{"compound": "AgY2Si", "space_group": "Fm-3m", "system": "on the lattice of La2AgSi", "method": "HSE12s", "density of states within about 0.2 eV of the Fermi level [states/eV per atom]": 0.733, "mean Fermi velocity [10⁵ m/s]": 4.113}
{"compound": "AuPtAg10", "space_group": "Fmmm", "method": "vdW-DF-cx", "density of states within about 0.4 eV of the Fermi level [states/eV per atom]": 0.273}
{"compound": "ordered Si0.25Ge0.75", "space_group": "R3m", "method": "r2SCAN meta-GGA", "lowest optical phonon at the zone centre (negative if imaginary) [cm⁻¹]": 58.93}
{"compound": "Zn3InAlSeS5", "space_group": "R3", "method": "CAM-B3LYP", "calculated band gap [eV]": 5.55}